First-principles data

crystal & space group & case & functional & remark & result \\
\hline
α-quartz SiO$_2$(0001) with a surface F density of 9.7 nm⁻² & - & etch step (*O)SiF3 + CH3F(g) → *OCH3 + SiF4(g) (CH3F breaking the last Si-O back bond; once the site has reacted with 1 HF), 1.44 nm² cell & HSE06-D3(BJ)//r2SCAN+rVV10 with a CCSD(T) cluster correction & r2SCAN+rVV10 missed its lab check on barriers; a barrierless path may exist; a higher saddle may lie on the way; other bonds change too; the saddle covers only a later part of the step; the saddle covers only part of the step & ΔE‡_rev (adsorbed products → TS) 3.57 eV \\
slab of Si(111) whose top-layer atoms are each capped with one H & - & etch step (*Si)GeH(OH)2 + H(g) → *Si• + GeH2(OH)2(g) (H• breaking the last Ge-Si back bond, from the Ge side), 1.15 nm² cell & HSE06-D3(BJ)//r2SCAN+rVV10 with a CCSD(T) cluster correction & not checked against measurements & overall reaction energy (isolated reactants to isolated products) -0.71 eV; energy change on forming the adsorbed products from the separated reactants -0.96 eV; E$_{des}$ of the gaseous product 0.25 eV \\
additional rhodium atom in an amorphous Si-rich SiN:H matrix with 13 atomic percent hydrogen & - & Fermi level at mid-gap & HSE06 on r2SCAN geometries & not checked against measurements; the glass is a bond-switching model; no lower charge was tried & thermodynamically stable charge state -1 e \\
clean InP(110) slab & - & intact adsorbed hexafluoroacetylacetone (enol), coverage 0.68 per nm² & r2SCAN on r2SCAN+rVV10 geometries & - & adsorption-induced vacuum level shift ΔE$_{vac}$ (relative to the surface without adsorbate) 0.43 eV \\
diamond (C) & - & Be$_{\mathrm{C}}$-V$_{\mathrm{C}}$ complex, charge -3, spin 1/2, about Cs symmetry, nucleus: C with 3 C at 1.49 to 1.52 Å, 2.68 Å from the atom with the most spin & r2SCAN on HSE06 geometries & in a test radical the isotropic part was over 25% off the all-electron value & ¹³C Fermi contact term a -8.89 MHz; dipolar ¹³C hyperfine coupling constant T (A∥ = a$_{iso}$ + 2T) -0.43 MHz \\
β-Si$_3$N$_4$(0001) with mixed OH (6.0 per nm²) and NH (6.0 per nm²) termination & - & reaction O-H* + ZnEt2 → O-ZnEt* + C2H6 (first ligand exchange), 1.50 nm² cell & r2SCAN+rVV10 & this method missed its lab check on barriers & forward reaction barrier from the adsorbed state 0.78 eV; ΔE‡ measured from the infinitely separated reactants 0.16 eV; ΔE‡_rev (adsorbed products) 1.78 eV; overall kinetic barrier for reaction and desorption (largest cumulative climb between any state and a later one) 0.78 eV \\
4H-SiC & - & C$_{\mathrm{Si}}$-Mg$_{\mathrm{Si}}$ complex, 4H polytype, charge -1, spin 1/2, on the quasi-cubic site of Si and the quasi-cubic site of Si, about C1 symmetry, nucleus: C with 4 Si at 1.88 to 1.90 Å, 2.91 Å from the atom with the most spin & r2SCAN on HSE06 geometries & in a test radical the isotropic part was over 25% off the all-electron value & ¹³C Fermi contact term a 14.5 MHz; dipolar ¹³C hyperfine coupling constant T (A∥ = a$_{iso}$ + 2T) 4.95 MHz \\
GaN & - & Co$_{\mathrm{Ga}}$ defect, charge +1, spin 5/2, about C3v symmetry, nucleus: Ga with 4 N at 1.94 to 1.95 Å, 4.51 Å from the atom with the most spin, mean of 3 alike & DD-PBE0 on HSE06 geometries & - & ⁶⁹Ga quadrupolar coupling constant C$_Q$ -2.24 MHz; atomic spin population (Voronoi partitioning) 0.000 electrons \\
monoclinic HfO$_2$ & P2$_1$/c & Er$_{\mathrm{Hf}}$ defect, charge -1, no free-carrier scattering, 1e20 defects/cm³ & r2SCAN + T-matrix and Boltzmann transport & this method missed its lab check on dopants that give free carriers; the defect's scattering is probably a little low; the host's anharmonic force constants fit less well than usual & average phonon-defect scattering rate at 1.5 THz 0.44 ns⁻¹; average phonon-defect scattering rate at 2 THz 1.3 ns⁻¹; average phonon-defect scattering rate at 3 THz 6.4 ns⁻¹; average phonon-defect scattering rate at 4 THz 16 ns⁻¹; average phonon-defect scattering rate at 6 THz 21 ns⁻¹; average phonon-defect scattering rate at 8 THz 47 ns⁻¹ \\
bare silicon (001) wafer surface, 2×1 reconstructed & - & reaction BH3(g) → BH2* + H* (dissociative adsorption; BH2 goes to the Ge atom and H to the Si atom) at neighbouring atoms of two dimers in one row (bare Si and bare Ge), 2.36 nm² cell & r2SCAN+rVV10 & this method missed its lab check on barriers; a higher saddle may lie on the way; the saddle covers only a later part of the step; the saddle covers only part of the step & reverse barrier 0.38 eV \\
interstitial H near the interface of amorphous SiO2 on β-Ga2O3(-201) & - & 1.6 Å into the amorphous SiO2 from interface 2, bonded to 1 O at charge +1, bonded to 1 Ga at charge -1 & HISS & one site in one model; one charge is only metastable; the H stays a proton, with its electrons on the stack's own atoms; its depth differs with its charge; the same calculation in HSE06 missed its lab check & (+1/0) charge-state transition level above the valence-band edge of β-Ga$_2$O$_3$ 7.06 eV \\
amorphous InGaZnO4 & - & Zn atom (bonded to 4 O; 3.21 Å from the defect) at an O vacancy with one H 3.5 Å away (charge -1; as H on metal; the missing O was bonded to 3 In and 1 Zn; the metals nearest to the vacant site are Zn at 1.5 Å, Zn at 1.7 Å, Zn at 1.8 Å, Zn at 2.4 Å and Zn at 3.2 Å) & r2SCAN & not checked against measurements; a learned potential made the glass; metals trap two of the electrons, and in HSE06 such forms are almost never as stable as charge +1; includes a lasting rearrangement of the glass; without the cell's charged background, about 0.2 eV higher per unit of positive charge; with the core hole its sign may differ & Zn 1s BE shift (initial state only) vs. mean Zn BE of the defect-free film -0.34 eV; Zn 1s binding energy shift without final-state effects, relative to the same atom in the absence of the defect 0.17 eV \\
(100) HfF$_4$ surface & - & reaction Hf* + 4 F* + NH3(g) → Hf vacancy + HfF3(NH2)(g) + HF(g) at a top Hf atom (originally bonded to 6 F), 1.52 nm² cell & rev-vdW-DF2//r2SCAN+rVV10 & r2SCAN+rVV10 missed its lab check on which materials etch & net reaction energy per atom removed 3.84 eV \\
Si-O bond breaking by HF(aq) in SiO$_2$ modeled as a SiF$_3$-OSiH$_3$ cluster & - & 2 further explicit waters, etchant at 1 mol/L, associative path & DLPNO-CCSD(T)/CBS//B3LYP-D4 plus ωB97M-V/SMD solvation & this method missed its lab check & ΔG of the product complex vs. separated reactants (25 °C) 20.9 kJ mol⁻¹ \\
monoclinic HfO$_2$(001)/amorphous SiO$_2$ stack & - & O atom (bonded to 2 Si at 1.70 to 1.71 Å and 1 Hf at 2.43 Å; 1.6 Å from the defect's centre; 0.5 Å into the amorphous SiO2 from the interface) at an O vacancy (charge +2; 0.6 Å into the amorphous SiO2 from the interface) in a stack & HSE06 ΔSCF & atoms' shifts narrowly missed their lab check; one small model of the interface; atoms move off their sites & O 1s BE shift vs. the same atom without the defect 2.75 eV \\
dissociation step H$_2$O$_2$(ad) → 2 OH(ad) on Mo(110) initially covered with 2.3 × 10¹⁴ acac per cm² & - & 1.75 nm² cell, acac: acetylacetonate & RPBE//rev-vdW-DF2 & the layer has a lower arrangement that the search missed; no saddle, as the path falls straight to the products; a reactant or product has no intact minimum & maximum energy along the proposed reaction path, relative to the gas-phase reactant -0.13 eV \\
amorphous form of Ga$_2$O$_3$ & - & Ga atom (bonded to 4 O; 3.20 Å from the defect) at an O vacancy holding one H (charge +1; as H on metal; the missing O was bonded to 3 Ga; nearest metals Ga at 1.9 Å, Ga at 2.2 Å, Ga at 2.2 Å, Ga at 3.2 Å and Ga at 3.4 Å) & r2SCAN & not checked against measurements; a learned potential made the glass; without the cell's charged background, about 0.2 eV higher per unit of positive charge; with the core hole its sign may differ & Ga 1s BE shift (initial state only) vs. mean Ga BE of the defect-free film 0.12 eV; Ga 1s binding energy shift without final-state effects, relative to the same atom in the absence of the defect 0.08 eV \\
attack by two HF(aq) on the SiN_x model cluster Si(NHSiH$_3$)(NH$_2$)$_2$-NHSiH$_3$ with rupture of the Si–N bond & - & 3 further explicit waters, etchant at 1 mol/L, its parts already together, associative path & LC-ωPBE-D3(BJ)/SMD//B3LYP-D4 & this method missed its lab check & free energy of the pre-reaction complex with respect to the isolated reactants at 25 °C -15.4 kJ mol⁻¹; Gibbs free energy of the first transition state (Si-F bond formation and H transfer) relative to the separated reactants at 25 °C 5.3 kJ mol⁻¹; ΔG(INT1, adduct) at 25 °C relative to separated reactants -53.4 kJ mol⁻¹; ΔG(separated reactants → TS2) at 25 °C with 2 H transfers in TS2 -46.2 kJ mol⁻¹; ΔG(separated reactants → adduct Int2) at 25 °C -76.1 kJ mol⁻¹; ΔG(isolated reactants → TS3) at 25 °C with the Si-F bond forming in TS3 -44.4 kJ mol⁻¹ \\
bare bixbyite Sc2O3(111) & - & reaction Sc(acac)* + Hacac(g) → Sc(acac)2* + H* (on O) at a top Sc atom (originally bonded to 5 O), 1.67 nm² cell & rev-vdW-DF2//r2SCAN+rVV10 & not checked against measurements; a state may be metastable & reaction energy of the ligand's uptake -1.27 eV \\
diffusion of the Ti vacancy along the coincidence interface of C54 TiSi2(001) with Si-terminated 3C-SiC(111) & - & matched at 3:7 surface cells, rotated by 10.7°, SiC strained by 1.6% and 1%, with a the shortest axis and c the longest & PBEsol & the same calculation in r2SCAN missed its lab check; an idealized interface & defect segregation energy with respect to bulk TiSi$_2$ (negative = bound) -1.97 eV \\
N dangling bond (backed by two Si) with added CH3 near the interface of nitrided SiO2 on Si(001) & - & 2.0 Å into the amorphous SiO2 from interface 2 & HSE06 & one site in one model; shallow levels aren't counted; a lower structure may be missing & stable charge state throughout the Si band gap 0.00 e \\
the reaction SiH3N(CH3)2* → SiH2N(CH3)2* + H* on Si-terminated tetragonal MoSi2(112) precovered with 8.1 Cl per nm² & - & 1.24 nm² cell & r2SCAN+rVV10//rev-vdW-DF2 & the same calculation in rev-vdW-DF2 missed its lab check on clean surfaces' barriers; the surface itself rearranges; the layer has a lower arrangement that the search missed; the saddle has no imaginary mode on a rigid slab; may include a further rebuilding of the surface & transition-state energy relative to the adsorbed reactant 1.65 eV \\
rutile GeO$_2$ & - & Ga$_{\mathrm{Ge}}$ defect, charge 0, spin 1/2, about Cs symmetry, nucleus: Ga with 6 O at 1.88 to 2.06 Å, part of the defect, 2.06 Å from the atom with the most spin & PBEsol on HSE06 geometries & - & ⁶⁹Ga quadrupolar coupling constant C$_Q$ -12.2 MHz; atomic spin population (Voronoi partitioning) -0.004 electrons \\
F-adatom defect on free-standing monolayer SnSe in the puckered phase & - & - & HSE06 & not checked against measurements & binding energy of the free neutral atom to the sheet (positive if bound) 3.04 eV \\